Simulation summary

formula; case; functional; remark; result
cubic rocksalt (B1) Zn0.67Mg0.33O doped with aluminum on 12.5% of the cation sites, charge-balanced by vacancies on 6.25% of the cation sites; zero pressure, one Zn23Mg16Al6O48 SQS; r2SCAN+rVV10; -; cell volume divided by the number of cation sites 18.49 Å3
aqueous-phase scission of the zirconium–oxygen bond in Zr(OH)3-OZr(OH)3 (a molecular model for ZrO2) by H3PO4; explicit solvation by 2 extra H2O, etchant conc. 1 M, alternate mechanism to the lowest found, via initial addition of the new ligand to the metal; PBE0-D3(BJ)/SMD//B3LYP-D4; "this method missed its lab check; the metal has fewer neighbors than in many solids, so may react far more easily than its film; the metal may hold too few waters; ωB97M-V's barriers on metals are below measured ones; forms with a further bridge, which can be much lower, were left out"; ΔG‡ at 25 °C (maximum rise in G from the reactants or any prior minimum) 48.3 kJ mol⁻¹
Zr(cyclo[C(CH2)CHCHCHCH])(CH3O)(MeCp)(CH3) adsorbed on Al-terminated D023-ZrAl3(110); -; RPBE//rev-vdW-DF2; the same calculation in rev-vdW-DF2 missed its lab check; ΔE_form (ref. Zr(s), CH4(g), H2O(g), H2(g)) 14.14 eV
rearranged form of bare monoclinic HfO2(001), then modified (added HCl: 0.9 per nm²); recoil ejection of Cl from the surface, 1.06 nm² slab at 0 K, Cl launched along the outward normal from 0.86 Å below the top atom, 2 bonds to substrate Hf; r2SCAN molecular dynamics; not checked against measurements; "estimated final outward KE of ejected Cl following a recoil of 7.289 eV 0.47 eV; estimated final outward KE of ejected Cl following a recoil of 8.573 eV 1.79 eV"
bixbyite Y2O3; In incorporated on the Y sublattice neighboring an Y vacancy defect, in the most stable geometry along its diffusion pathway; HSE06 hybrid DFT; "a rival form or path lies close; not checked against measurements"; "lowest principal value of the defect elastic dipole, q = -3, Fermi energy at the valence-band maximum (expansion positive) 5.2 eV; middle eigenvalue of the elastic dipole tensor, charge state -3, E_F at the valence band maximum (positive for lattice expansion) 6.8 eV; largest elastic dipole eigenvalue at charge -3, Fermi energy at the valence-band maximum (positive if the lattice expands) 16.0 eV"
interstitial H near the interface of GeO2 on Ge(001); 0.1 Å into the Ge from interface 2, bonded to 1 O at charge +1, bonded to 1 O at charge -1; HSE06 hybrid DFT; "one site in one model; a metastable level; the H stays a proton, with its electrons on the stack's own atoms; this method missed its lab check"; "E − E_v of Ge for the vertical 0 → -1 transition 0.67 eV; E_rel (q: 0 → -1, after the vertical transition) 0.52 eV; ΔQ = (Σ m_i ΔR_i²)^½ between charge states 0 and -1 7.2 amu^½ Å"
reaction of AlCl2F with HCl to form AlCl3 and HF in the gas phase; -; PW6B95-D3(BJ)//ωB97X-D3(BJ); "the same calculation in ωB97M-V missed its lab check on activation energies; the saddle lies below the separated products"; activation enthalpy ΔH‡ at 298 K for the singlet pathway from isolated reactants -17.7 kJ mol⁻¹
SrHfO3 perovskite with 1 Zn on Hf sites and 1 oxygen vacancy per 8 f.u.; lowest-energy config. found, stress σ = 0, s.g. P1; HSE06 on r2SCAN+rVV10 geometries; not checked against measurements; calculated band-gap energy 3.77 eV